Calculated properties

Crystal	Space group	System	Method	Result
Ni5Cu7	P3m1, No. 156	+1.2% biaxial strain in the (0001) plane	r2SCAN meta-GGA	density of states within about 0.4 eV of the Fermi level 0.734 states/eV per atom; largest spin moment on one atom 0.672 μB
Pb3ZnHg2Te6	Cmmm	-	HSE06 hybrid DFT	density of states within about 0.4 eV of the Fermi level 0.264 states/eV per atom
Ta6MoW4Cu	Imm2, No. 44	-	HSE06 hybrid DFT	density of states within about 0.4 eV of the Fermi level 0.620 states/eV per atom
W2MnPtNi2	P4mm, No. 99	+0.8% biaxial strain in the (100) plane	DFT (PBEsol)	density of states within about 0.4 eV of the Fermi level 0.916 states/eV per atom; largest spin moment on one atom 2.735 μB; energy relative to the unstrained cell 2.536 meV/atom; mean in-plane stress, positive in tension 3.856 GPa